Simulation summary

r2SCAN run on Fr2PtH2 (I4/mmm) finished: static εr = 10.4
GAM run on NbNi2 (No. 71) finished: E_form = -0.16 eV/atom
r2SCAN run on Mg2BeO3 (No. 9) (remark: doubtful) finished: hole conductivity effective mass (directional harmonic mean) = 1.215 m0
GLLB-SC run on cubic Cs2NaAlF6 (Fm-3m), +2% biaxial strain in the (001) plane, other dimensions held finished: theoretical Eg = 12.36 eV
r2SCAN run on CuO2 (No. 71) finished: total magnetic moment per atom = 0.33 Bohr magnetons per atom
r2SCAN run on VGaRu2 (P4/mmm) finished: E_form = -0.46 eV/atom
r²SCAN-L run on As3AlN3Sb (No. 8) finished: volume = 17.2 Å³ per atom
BLYP run on Pb4SSeTe2 (No. 160) finished: hole conductivity effective mass (directional harmonic mean) = 0.192 m0
HSE06 run on YCu2GeP (No. 107) (remark: doubtful: it includes the strain energy of another functional's geometry) finished: E_form = -0.63 eV/atom
PBEsol+U run on Cu2CdGeSSe3 (No. 8) finished: hole conductivity effective mass (directional harmonic mean) = 0.182 m0
HSE06 run on ZrRuPtZn (No. 47) finished: electronic DOS in a window of about ±0.2 eV centered on the Fermi energy = 0.138 states/eV per atom
HSE06 run on SrCdSn (No. 186) finished: electronic DOS in a window of about ±0.2 eV centered on the Fermi energy = 0.051 states/eV per atom
PET-MAD-S 1.6 (machine-learned potential) run on MgInAlTe4 (No. 82) (remark: without LO-TO splitting) finished: highest-frequency Γ mode without LO–TO splitting = 312 1/cm
SevenNet-0+D3(BJ) (machine-learned potential) run on KGaGe (No. 194) finished: E_form = -0.23 eV/atom
r²SCANh run on Ga3AlSb2As2 (No. 38) (remark: doubtful: it includes the strain energy of another functional's geometry) finished: formation energy referenced to the Amm2 phases of Ga3AlSb4 and Ga3AlAs4 = 38.68 meV atom⁻¹
N12-SX run on Cu3TaS3Te (No. 160) finished: theoretical Eg^dir = 3.128 eV